Computed values

r²SCAN run on InGaZnO4 (amorphous), Ga atom (bonded to 4 O; 3.34 Å from the defect) at an O vacancy holding two H (charge 0; as two H on metals; the missing O was bonded to 2 In and 1 Zn; nearest metals In at 2.0 Å, In at 2.4 Å, Zn at 3.2 Å, Ga at 3.3 Å and Ga at 3.6 Å) (remark: not checked against measurements; a learned potential made the glass; with the core hole its sign may differ) finished: ΔEB(Ga 1s, initial state) with respect to the pristine-film Ga average = -0.04 eV, initial-state Ga 1s core-level shift (CLS) from the same atom's binding energy in the pristine structure = 0.01 eV
PBEsol ΔSCF on r2SCAN+rVV10 geometries run on α-cristobalite SiO2(101) with 4.9 single silanols per nm², surface O atom (bonded to H and Si, and to La of the adsorbate; 0.1 Å above the adsorbate-free surface's top heavy atom) beside intact adsorbed La(iPrCp)3, coverage 0.61 per nm² (remark: its lab check passed, but had no case like this) finished: O 1s XPS peak position on a binding-energy scale zeroed at the adsorbate-free surface's vacuum level and calibrated with one measured line = 538.53 eV, ΔBE(O 1s) vs. the substrate peak = 0.59 eV